DFT results

solid Zr(C9H20N3)2Cl2 (C9H20N3 has SMILES CCN=C([N-]C(C)(C)C)N(C)C) (molecular solid, space group P21/c, 4 f.u. per primitive cell, ordered approximation to the disordered crystal) was studied in PBE0-D4//rev-vdW-DF2 (remark: the same calculation in rev-vdW-DF2 missed its lab check on differences between like compounds), where its static sublimation energy (no vibrations) equals 133.3 kJ/mol, its sublimation enthalpy at 298 K (estimated as the static energy minus 2RT) equals 128.4 kJ/mol and its D4 dispersion part of the static sublimation energy equals 136.0 kJ/mol.
the reaction Mo(CH2CHCH2)Cp(CO)2* → Mo(CH2CHCH2)Cp(CO)* + CO* on Mo(110) precovered with 4.6 H per nm² (supercell area of 1.75 nm²) was studied in harmonic transition-state theory on rev-vdW-DF2 (remark: this method missed its lab check on clean surfaces' barriers; may be too fast, as any rise to the separated fragments isn't counted), where its log10 of the reaction probability per collision from the gas (300 °C, if the layer doesn't block it) equals 0.0.
An O atom (bonded to H and C, and to Ru of the surface; donating an H bond to O) of intact adsorbed EtOH on Ru(0001), with a quarter layer of O in hcp hollows (2×2) (coverage 0.99 per nm²) was studied in r2SCAN ΔSCF on r2SCAN+rVV10 geometries, where its core-level O 1s binding energy (from the Fermi level, calibrated to one measured line) equals 533.07 eV.
the oxidation of SiH(GeH3)(SiH3)–GeH3 (SiGe model cluster) at the Si–Ge bond by CH3COOOH(aq) (extra explicit H2O: 3, etchant: 1 mol/L, mechanism: one-step oxidation) was studied in PBE0-D3(BJ)/SMD//B3LYP-D4 (remark: this method missed its lab check; ωB97M-V's barriers for Ge and SiGe are far above those from measured etch rates), where its Gibbs energy barrier at 25 °C (largest rise from the reactants or any minimum reached first) equals 108.4 kJ/mol and its log10 of the Eyring rate per bond in s⁻¹ (25 °C, 1 mol/L of etchant) equals -6.2.
A complex of C incorporated on the Si sublattice and C incorporated on the Si sublattice in beta-silicon nitride (charge -2, Cs symmetry, local vibrational mode: the 3rd highest of 3 found about its light atoms, in a phonon gap) was studied in HSE06 at r2SCAN's lattice (remark: its lab check passed, but had no case like this; further local modes may be missing; may lie within the host's longitudinal optical band), where its harmonic wavenumber (84-site cell, one k-point) equals 769 cm-1.
Within rev-vdW-DF2, B2 adsorbed on Al-terminated RuAl(100) is found to have a net Bader charge on the adsorbate of -2.40 e, a work function change on adsorption (one adsorbate per 1.07 nm²) of 0.55 eV and a highest harmonic wavenumber of the adsorbate of 966 cm-1.
an isolated pair of neutral N and Nb atoms (lowest electronic state found, head-on collision, by centre-of-mass energy) was studied in scalar-relativistic r2SCAN (remark: not checked against measurements), where its distance of closest approach (at 1 eV) equals 1.277 Å, its distance of closest approach (at 3 eV) equals 1.241 Å, its distance of closest approach (at 10 eV) equals 1.152 Å, its distance of closest approach (at 30 eV) equals 1.013 Å, its distance of closest approach (at 100 eV) equals 0.821 Å and its distance of closest approach (at 300 eV) equals 0.627 Å.
Within rev-vdW-DF2, a parallel bilayer of MoS2 in AbA BcB stacking (sites lettered from the bottom, anions in capitals, doped by two symmetric gates, carriers at 300 K, atoms held fixed) (remark: not checked against measurements) is found to have a share of the carriers on layer 1 from the bottom with 3×10¹³ holes per cm² of 0.47, a share of the carriers on layer 2 from the bottom with 3×10¹³ holes per cm² of 0.53, a share of the carriers on layer 1 from the bottom with 1×10¹³ holes per cm² of 0.47, a share of the carriers on layer 2 from the bottom with 1×10¹³ holes per cm² of 0.53, a share of the carriers on layer 1 from the bottom with 0.3×10¹³ holes per cm² of 0.46 and a share of the carriers on layer 2 from the bottom with 0.3×10¹³ holes per cm² of 0.54.
Within HSE, polar orthorhombic (Pca21) ZrO2 with Y on 9.38% of the cation sites and V on 9.38% of the cation sites (stress-free, one quasi-random Zr26Y3V3O64 cell, single domain, axis 1 the long one and 3 along the polarization as counted from fluorite) (remark: not checked against measurements; the polar phase is strongly distorted) is found to have an elastic constant C44 of 53 GPa, an elastic constant C55 of 13 GPa and an elastic constant C66 of 58 GPa.
Within GGA-PBEsol, ZrO2 (Pca2₁) doped with Ti at 6.25% of the cation sublattice ((111) epitaxial film, biaxial strain of -3%, alloy modelled by one Zr30Ti2O64 SQS, spatially uniform switching via a tetragonal structure) (remark: the same calculation in r2SCAN+rVV10 missed its lab check; real films switch at far lower fields) is found to have an intrinsic coercive field from the path's steepest slope (forward) of 6.9 MV/cm and an intrinsic coercive field from the path's steepest slope (backward) of 10.6 MV/cm.
Within RPBE//r2SCAN+rVV10, the reaction Sb (adatom) + Si (top layer) → Sb (top layer) + Si (adatom) (an adatom's exchange into the top layer) on 2×1 reconstruction of the clean Si(001) surface (2.36 nm² supercell) (remark: not checked against measurements; a bare dimer is flat rather than buckled in some state) is found to have a reaction energy (to the product, at the best site found) of -0.10 eV.
Within r²SCAN, a neutral vacant vanadium site in vanadium nitride (space group P-6m2) (chemical-potential range limited by precipitation of the pure elements or by vacancies forming spontaneously, without other compounds as competing phases) (remark: not checked against measurements) is found to have a formation energy (V-rich) of 4.66 eV and a formation energy (N-rich) of 1.95 eV.